At the PBE0-D3(BJ)/SMD//B3LYP-D4 with no outer waters and a literature proton hydration energy level, the formation of neutral [Ru(OH)2(H2O)4] and H⁺ from the [Ru(OH)(H2O)5]⁺ cation in water (remark: the same calculation in ωB97M-V/SMD missed its lab check; the method's mean absolute error on like measurements is 4.1 log units) shows an acidity constant pK_a at 25 °C of 14.7. According to r2SCAN, a free-standing 0.22 nm thick (110) film of Mo in Im-3m, No. 229 (1-atomic-layer slab) (remark: the relaxation wasn't fully converged; magnetic here, unlike the bulk, perhaps spuriously; functionals differ widely on its moments) has a max. site magnetic moment of 0.76 μ_B and a sum of local magnetic moments per 1-atom cell of 0.76 μ_B. At the r2SCAN+rVV10 level, the reaction HCl(g) → Cl(surface) + 1/2 H2(g) on initially bare NiSi(010), in the setting Pnma, whose b is the shortest axis, after adsorbing 3.5 Cl per nm² (1.13 nm² cell) (remark: not checked against measurements; the starting surface has a lower form) shows a mean reaction energy between zero coverage and this coverage of -1.52 eV. According to r2SCAN+rVV10, an F atom (in F4HW; bonded to W; accepting an H bond from O; one of 4 alike) of the adsorbed product of the step O-WF5* + Si2H6 → O-WHF4* + SiH2(SiH3)F (earlier: WF6 binds at O-H and loses F as HF) on α-cristobalite SiO2(101) with 4.9 single silanols per nm² (coverage 0.61 per nm²) (remark: the product may have lower forms) has a d_F-W of 1.90 angstrom, a d(H···A) of the H-bond accepted from O of 2.07 angstrom and a Δz above the uppermost heavy atom of the adsorbate-free surface of 1.8 angstrom. According to LAK on r2SCAN+rVV10 geometries, Br-doped 2H-WS2 (P63/mmc) with 1.56% of S sites substituted (5.7×10²⁰ cm⁻³) (bulk layered compound, periodic impurities in the neutral charge state, lattice vectors from r2SCAN+rVV10 before doping, SOC off) (remark: not checked against measurements; its carriers are neither clearly free nor bound; the conduction band edge is ill-defined) has a doping-induced shift of the lowest sublevel of the split conduction band edge (majority spin) of -0.227 eV, a spectral weight of the lowest majority-spin level of the split conduction band minimum of 22 %, a shift ΔE of the second-lowest CBM-derived majority-spin level upon doping of -0.108 eV, a spectral weight of the second-lowest level into which the conduction band edge splits (majority spin) of 30 %, a shift on doping of the third-lowest level into which the conduction band edge splits (majority spin) of -0.057 eV and a spectral weight of the third-lowest level into which the conduction band edge splits (majority spin) of 24 %. According to ωB97M-V//ωB97X-D3(BJ), the silylation channel of the gas-phase CrO2Cl2 + SiH4 reaction leading to CrO2(SiH3)Cl + HCl (remark: not checked against measurements; a lower saddle may exist) has a H(TS) − H(separated reactants) at 298 K on the singlet (S = 0) surface of 153.9 kJ mol⁻¹. According to harmonic transition-state theory on r2SCAN+rVV10//rev-vdW-DF2, the TiSi(210) surface reaction CCHC* → CCC* + H* (Si-terminated slab, cell edges b < c < a) (remark: the same calculation in rev-vdW-DF2 missed its lab check on barriers) has a log10 kf(200 °C) in s⁻¹ of -3.3, a log10 kf(300 °C) in s⁻¹ of -0.4, a log10 kf(400 °C) in s⁻¹ of 1.6 and a log10 of the reverse rate constant in s⁻¹ at 300 °C, per site at unit coverages of 3.7. According to B2GP-PLYP-D3(BJ)//ωB97X-D3(BJ), gaseous Rh(NMe2)3 (name: tris(dimethylamido)rhodium) (remark: not checked against measurements; a structure keeps a stray imaginary mode) has an adiabatic IP of 6.58 eV. At the PBEsol ΔSCF on r2SCAN+rVV10 geometries level, an Al atom (in CH3Al; bonded to C, and to 3 Co of the surface) of reacted AlMe3 (split into CH3Al (on Co) and 2 × CH3 (on Co)) on adsorbate-free Co(0001) (θ = 1.19 nm⁻²) (remark: not checked against measurements; other products may be lower) shows a core-level Al 2p3/2 binding-energy shift (relative to Al bonded to 3 C in gaseous AlMe3, after adding the adsorbate-free surface's work function) of -1.69 eV. According to r2SCAN on r2SCAN+rVV10 geometries, an F atom (in F2N; bonded to N; one of 2 alike) of reacted NF3 (split into F2N (on Si) and F (on Si)) on Si(111), with one H on each top Si atom (coverage 0.87 per nm²) (remark: other products may be lower) has a Bader charge on F in the ground state of -0.36 e. At the rev-vdW-DF2 level, the reaction Co(CO)2* → Co(CO)* + CO* on Co/Si-terminated CoSi(100) (remark: this method missed its lab check; no saddle was found on the path) shows an activation energy along the proposed path, from the adsorbed reactant of 0.38 eV. At the CCSD(T)//ωB97X-D3(BJ) level, the gas-phase EI fragmentation pathway CFBr2 + e⁻ → CBr2 + F⁺ + 2e⁻ (remark: not checked against measurements) shows a thermochemical threshold at 0 K of 21.45 eV. According to LAK on r2SCAN geometries, an O atom (neighbours Ga at 1.86 Å (which has 3 O), Ga at 1.86 Å (4 O), In at 2.33 Å (5 O), Zn at 2.45 Å (5 O); 2.56 Å from the defect) at an O vacancy (charge +1; the missing O was bonded to 2 In and 1 Ga; nearest metals In at 1.7 Å, Ga at 1.9 Å, In at 2.3 Å, Ga at 3.7 Å and Ga at 3.7 Å) in amorphous-phase InGaZnO4 (remark: a learned potential made the glass; this form is never the stable one in HSE06) has a l = 0 component of the spin population in the atom's PAW augmentation sphere of 0.006 electrons and a spin-up minus spin-down p occupancy of the atom's PAW sphere of 0.048 electrons. At the rev-vdW-DF2 level, solid Ta(C5Me5)(CH2tBu)2(NtBu) (CH2tBu has SMILES CC(C)(C)[CH2-]) (molecular crystal, space group P21/c, 4 formula units per primitive cell) shows a mean Ta-N bond length of 1.804 angstrom, a mean Ta-C bond length of 2.412 angstrom, a shortest intermolecular carbon–hydrogen contact distance of 2.73 angstrom, a smallest intermolecular H–H separation of 2.20 angstrom and a smallest intermolecular C–C separation of 3.45 angstrom. At the CCSD(T)//ωB97X-D3(BJ) level, the electron-induced dipolar dissociation of gaseous Ir(SiH3)(CO) into Ir(CO)⁺ and SiH3⁻ (remark: not checked against measurements; includes a large, rough spin-orbit shift) shows a thermochemical threshold at 0 K of 10.22 eV. According to ωB97M-V//ωB97X-D3(BJ), the gas-phase dissociative electron attachment e⁻ + iBu → iPr + CH2⁻ (parent molecule: isobutyl radical) (remark: not checked against measurements) has a thermochemical threshold at 0 K of 3.44 eV. At the scalar-relativistic Hartree-Fock level, an isolated neutral Br–Ru atom pair (lowest state found, E(AB) − E(A) − E(B)) (remark: not checked against measurements) shows an energy relative to the separated atoms at R = 2.2 Å of -1.469 eV. According to scalar-relativistic r2SCAN, an isolated neutral Tc–Sb atom pair (lowest state found, E(AB) − E(A) − E(B)) (remark: not checked against measurements; r2SCAN's free Tc atom has a configuration that isn't the lowest in CCSD(T)) has an energy relative to the separated atoms at R = 1.1 Å of 164.9 eV, an energy relative to the separated atoms at R = 1.2 Å of 109.2 eV, an energy relative to the separated atoms at R = 1.3 Å of 71.98 eV, an energy relative to the separated atoms at R = 1.4 Å of 47.52 eV, an energy relative to the separated atoms at R = 1.5 Å of 30.89 eV and an energy relative to the separated atoms at R = 1.6 Å of 19.41 eV. According to a collision-limit estimate on ωB97M-V//PBE0-D3(BJ), the gas-phase reaction Sn(OiPr)2 → Sn(OiPr) + OiPr (remark: not checked against measurements) has an upper bound on log10(k∞/s⁻¹) at 200 °C of -18.8, an upper bound on log10(k∞/s⁻¹) at 300 °C of -12.0 and an upper bound on log10(k∞/s⁻¹) at 400 °C of -7.3. According to ωB97M-V//PBE0-D3(BJ), the gas-phase reaction AlBr → Al + Br (remark: not checked against measurements) has a bond dissociation enthalpy at 298 K of 439.8 kJ mol⁻¹, a Gibbs free energy of reaction at 298 K and 1 bar of 410 kJ mol⁻¹, a Gibbs free energy of reaction at 500 K and 1 bar of 390 kJ mol⁻¹ and a Gibbs free energy of reaction at 700 K and 1 bar of 369 kJ mol⁻¹. At the r2SCAN-D4//ωB97X-D3(BJ) level, the silylation channel of the gas-phase Zn(C2H5)2 + SiH4 reaction leading to Zn(C2H5)(SiH3) + C2H6 (remark: not checked against measurements) shows a H(TS) − H(separated reactants) at 298 K on the singlet (S = 0) surface of 139.7 kJ mol⁻¹. According to HSE06, N on O's site in amorphous In-Ga-Zn oxide (In:Ga:Zn = 2:1:1) (at an O site originally bonded to In at 2.10 Å, In at 2.17 Å, In at 2.19 Å, In at 2.38 Å, Fermi level at the conduction band minimum, against ½N2 and ½O2) (remark: a learned potential made the glass; not checked against measurements, and a related check on crystals missed; one site in one model; includes a lasting rearrangement of the glass) has a defect formation energy E^f[X^q] for q = +1 of 5.66 eV. According to HSE06+rVV10 on r2SCAN+rVV10 geometries, 1H-MoSe2 monolayer, free-standing, with one top-side Se point vacancy and one Li atom (remark: the same calculation in r2SCAN+rVV10 missed its lab check) has an E_ads at the most favorable site, referenced to the isolated atom, positive for binding of 2.79 eV and an energy at the most stable site relative to an adatom on the pristine sheet of -1.16 eV. According to r2SCAN+rVV10, Er-doped wurtzite AlN with Er on 16.7% of cation sites (stress-free, single Al40Er8N48 special quasirandom structure, collective polarization reversal through the hexagonal-BN-like intermediate) (remark: not checked against measurements) has an activation barrier for ferroelectric switching of 230.9 meV per formula unit, a ΔE(reversed − initial), same dopant site occupancy of 4.5 meV per formula unit and a spontaneous polarisation along c, taken as half the switched charge of 120.9 μC/cm². At the r2SCAN+rVV10 level, single Pt atom on free-standing ML 1T-TiS2 with a top-bottom S vacancy pair at the shortest possible separation (remark: not checked against measurements; the empty opening is metastable) shows an Eb for penetration through the sheet, from the landing site of 0.94 eV. At the B3LYP-D4/C-PCM level, HF-mediated Sn–O bond scission in the SnO2 model cluster Sn(OH)3-OSn(OH)3 in water (1 further explicit water, etchant at 1 mol/L, a path on which the metal first binds the new group) (remark: this method missed its lab check; the metal has fewer neighbors than in many solids, so may react far more easily than its film; the metal may hold too few waters; ωB97M-V's barriers on metals are below measured ones; forms with a further bridge, which can be much lower, were left out) shows a G(top) − G(bottom) at 25 °C for the two points that set the ωB97M-V barrier of 48.3 kJ mol⁻¹. At the r2SCAN + T-matrix and Boltzmann transport level, the W_B defect in zincblende BAs (1E20 defects/cm3 of charge -1, W shifted off its lattice site (interstitial-like, adjacent vacancy), phonon scattering by carriers not included) (remark: this method missed its lab check on dopants that give free carriers; rough, as its electronic state depends on the k-points) shows a mean phonon-defect scattering rate at 1.5 THz (force-constant perturbation only) of 3.9 ns⁻¹, a mean phonon-defect scattering rate at 2 THz (force-constant perturbation only) of 85 ns⁻¹, a mean phonon-defect scattering rate at 3 THz (force-constant perturbation only) of 200 ns⁻¹, a mean phonon-defect scattering rate at 4 THz (force-constant perturbation only) of 130 ns⁻¹, a mean phonon-defect scattering rate at 6 THz (force-constant perturbation only) of 150 ns⁻¹ and a mean phonon-defect scattering rate at 8 THz (force-constant perturbation only) of 140 ns⁻¹. According to DD-RSH-CAM, the Sn_Te defect in 2H-MoTe2 in P63/mmc, No. 194 has a maximum stable charge state of 0.00 e. At the PBEsol on HSE06 geometries level, the mean line of the regular O atoms inside the amorphous SiO2 in a stack of SiO2-on-silicon system with (001) substrate orientation (remark: one small model of the interface) shows an RMS deviation of per-atom initial-state O 1s shifts from their mean of 0.10 eV. According to HSE06 ΔSCF on r2SCAN geometries, a random atom in amorphous oxide with a metal composition of In:Ga:Zn = 1:1:4 (without defects) (remark: not checked against measurements; a learned potential made the glass) has a mean Ga 2p core-level binding-energy shift over 8 sites (relative to the Ga mean in the defect-free film) of 0.04 eV, a Ga 2p chemical shift with respect to the average Ga 2p binding energy in the defect-free film, lowest of 8 sites of -0.25 eV, a Ga 2p binding energy minus its mean over Ga atoms in the defect-free film, highest of 8 sites of 0.47 eV, a 1-sigma scatter of the gallium 2p core-electron binding energy shift (ΔCEBE) across 8 sites of 0.23 eV, a mean In 3d core-level binding-energy shift over 8 sites (relative to the In mean in the defect-free film) of -0.01 eV and an In 3d chemical shift with respect to the average In 3d binding energy in the defect-free film, lowest of 8 sites of -0.32 eV. At the r2SCAN level, the Co_La defect in hexagonal La2O3 (lowest-energy configuration for each charge state) (remark: the supercell may bias an open shell's anisotropy; not checked against measurements) shows a dΔE_f/dε for (001) in-plane biaxial strain (positive in tension), q = -1, εF = 0 at the VBM of 91 meV/%, a rate of change of the formation energy with uniaxial-stress tensile strain along [100], q = -1, Fermi energy at the valence band edge, lowest value over orientations of 15 meV/% and an upper limit over orientations of the formation energy vs. tensile strain slope, uniaxial stress along [100], charge -1, Fermi energy at the valence band edge of 19 meV/%. At the r2SCAN+rVV10 level, the reaction Sn* + 4 F* + CH4(g) → Sn vacancy + SnF3(CH3)(g) + HF(g) at a top Sn atom (originally bonded to 5 O and 1 F) on rutile SnO2(110) fluorinated to a coverage of 9.3 F atoms/nm² (1.29 nm^2 surface supercell) (remark: this method missed its lab check on which materials etch; sensitive to the slab's thickness) shows an overall reaction energy per removed atom of 6.27 eV.